Calculated properties

PBE run on ordered HgS0.5Te0.5 in P4/mmm (remark: doubtful: it includes the strain energy of another functional's geometry) finished: ΔE relative to Pmmn = 40.46 meV/atom
r²SCAN run on CoSi in Pnma (remark: doubtful: it includes the strain energy of another functional's geometry) finished: ΔE relative to Pmmn = -99.84 meV/atom
rev-vdW-DF2 run on CuTe in Fm-3m (remark: doubtful) finished: ΔE relative to Pmmn = 59.92 meV/atom
PBE run on ordered Hf0.5Zr0.5O2 in Cmmm finished: ΔE relative to Pmmn = -10.18 meV/atom
MACE-MPA-0 (machine-learned potential) run on NbTi in Pm-3m finished: ΔE relative to Pmmn = -24.93 meV/atom
PBE run on Nb2O5 in P2/m (remark: doubtful: it includes the strain energy of another functional's geometry) finished: ΔE relative to Pmmn = 25.39 meV/atom
r²SCAN run on NiSi in Fm-3m (remark: doubtful: it includes the strain energy of another functional's geometry) finished: ΔE relative to Pmmn = 508.1 meV/atom
MACE-MPA-0 (machine-learned potential) run on Ta2O5 in Pbam (remark: doubtful) finished: ΔE relative to Pmmn = 75.55 meV/atom